Calculated properties

TiSi2 (010) (Fddd)/hexagonal WS2 (0001) / r²SCAN+rVV10 with HSE06 band edges (remark: this method failed a lab check: a barrier's change between two metals on one substrate) / electron barrier: 0.45 eV / hole barrier: 1.05 eV
TaMoN on 3C-SiC(110) / r²SCAN with HSE06 band edges (remark: this method failed its lab check) / electron barrier: 0.18 eV / hole barrier: 2.04 eV
orthorhombic Si2CN4 (100)/fcc Au (111) interface / r²SCAN+rVV10 (remark: an idealized interface; this method failed its lab check) / inverse interface capacitance with frozen ions: -3.0 m²/F / added equivalent oxide thickness with frozen ions: -1.0 Å
WSi2(110)/Si(111) interface with In substituted for Si, 1.95×10¹⁴ per cm² / HSE06 (remark: the contact is strongly strained; an idealized interface; the same calculation in r2SCAN failed its lab check) / energy relative to the main interface site (in place of Si, in the interior of Si): 1.10 eV / energy relative to the main interface site (in place of Si, in the third atomic layer of Si): 0.83 eV / energy relative to the main interface site (in place of Si, in the second atomic layer of Si): 0.00 eV / energy relative to the main interface site (in place of Si, in the interior of WSi2): 2.43 eV
tetragonal CdSnAs2 (110)/cubic BaS (100) interface / r²SCAN+rVV10 / work of separation: 0.51 J/m² / shortest distance across: 2.60 Å / interface dipole: 1.80 eV
Au(001) on CeO2(110) (fluorite structure) / r²SCAN+rVV10 (remark: this method failed a lab check: a work of adhesion's change between two substrates) / work of separation: 0.88 J/m² / work of adhesion (at most twice the metal's surface energy): 0.88 J/m² / contact angle: 111 degrees
cubic CoSi2 (111)/rhombohedral YOF (0001) interface / r²SCAN+rVV10 / shortest distance across: 2.09 Å / interface dipole: 1.66 eV
fcc Rh (100)/kesterite Cu2ZnGeTe4 (001) / r²SCAN+rVV10 with HSE06 band edges (remark: this method failed a lab check: a barrier's change between two metals on one substrate) / electron barrier: 0.09 eV / hole barrier: 0.30 eV
junction between InGaSb (In content 87.5%) and InSb, pseudomorphic on In0.875Ga0.125Sb(001) / HSE06 + SOC / electron barrier from the first layer into the second: 0.072 eV / hole barrier from the first layer into the second: -0.021 eV / theoretical first layer's gap: 0.051 eV / theoretical second layer's gap: 0.103 eV
InSe (0001) (P63/mmc)/rhombohedral KNdS2 (0001) interface / r²SCAN+rVV10 / work of separation: 0.25 J/m² / shortest distance across: 3.53 Å / interface dipole: 2.07 eV
Sm on top of GaSb (001) / r²SCAN with HSE06 band edges (remark: this method failed a lab check: a barrier's change between two contacts on one III–V crystal; this method failed a lab check: a barrier's change between two nitrides or other such compounds on Si or Ge; 4f levels left out) / electron barrier: 0.04 eV / hole barrier: 0.50 eV
Pm-3n W(110) on Pnma Ca2GeO4(100) / r²SCAN+rVV10 with HSE06 band edges (remark: this method failed a lab check: a barrier's change between two metals on one substrate) / electron barrier: 1.44 eV / hole barrier: 4.01 eV
orthorhombic Cu3Sn (001)/MoSi2-type TaNi2 (001) interface / r²SCAN+rVV10 / work of separation: 3.26 J/m² / shortest distance across: 2.35 Å / contact potential: -0.56 eV
P-3m1 SrMg2N2(0001) on F-43m InSb(111)A / r²SCAN+rVV10 with HSE06 band edges / valence offset (film less substrate): -0.65 eV / conduction offset (film less substrate): 2.20 eV
ScGe on top of ZnO (0001) / r²SCAN with HSE06 band edges (remark: this method failed its lab check) / electron barrier: -0.27 eV / hole barrier: 2.77 eV
CaGe2 on c-BN(110) / r²SCAN / interface energy: 2.92 J/m²
P3121 Te(10-10) on Cmc21 BaZnF4(110) / r²SCAN+rVV10 with HSE06 band edges / valence offset (film less substrate): 4.03 eV / conduction offset (film less substrate): -2.72 eV
hexagonal NiSb (10-11)/chalcopyrite CuInTe2 (103) interface / r²SCAN+rVV10 (remark: this method failed a lab check: work of separation) / work of separation: 1.56 J/m²
junction between Ge and GaAsSb (Sb content 6.25%), pseudomorphic on Ge(110) / HSE06 + SOC / hole barrier from the first layer into the second: 0.463 eV / theoretical first layer's gap: 0.716 eV / theoretical second layer's gap: 1.147 eV
hexagonal MoS2 (0001)/hexagonal Na3As (0001) interface / r²SCAN+rVV10 with HSE06 band edges / valence offset (film less substrate): -0.77 eV / conduction offset (film less substrate): -0.04 eV
fcc Ag (111)/monoclinic ScAl3N4 (010) [wurtzite (11-20)] / r²SCAN+rVV10 with HSE06 band edges (remark: this method failed a lab check: a barrier's change between two metals on one substrate) / electron barrier: 2.59 eV / hole barrier: 2.45 eV
Ir3V on amorphous ZrO2 / r²SCAN (remark: a learned potential made the glass; this method failed a lab check: effective work function on HfO₂) / effective work function: 4.552 eV
tetragonal BaNb7O9 (001)/ZrSi2-type HfGe2 (010) interface / r²SCAN+rVV10 / work of separation: 1.64 J/m² / shortest distance across: 2.15 Å / contact potential: -0.81 eV
monoclinic ZnAs2 (100)/antiperovskite Sr3BiN (110) interface / r²SCAN+rVV10 / work of separation: 0.94 J/m² / shortest distance across: 1.86 Å / interface dipole: 2.18 eV